First-principles data

crystal  symmetry  method  unscreened Drude plasma energy [eV]  unscreened plasma energy (minimum over polarisation directions) [eV]  interband transition threshold [eV]  plasmonic quality factor −ε_1/ε_2 at 633 nm  total solar absorptance of an opaque surface [%]  luminous transmittance T_lum for a 10 nm thin film [%]
SnPd5Ca  P4/mmm, No. 123  r2SCAN  4.59  4.46  0.33  0.06  44  25